Computed values

At the PBE+U level, orthorhombic silver iron fluoride (AgFeF₃) (space group Pnma, no. 62) shows a magnetization M of 0.00 μB/atom.

According to GGA-PBE, fcc Co has a magnetization M of 1.63 μB/atom. In the lab, Co (Fm-3m) shows a saturation moment per atom of 1.7 μB (fcc, approximate value).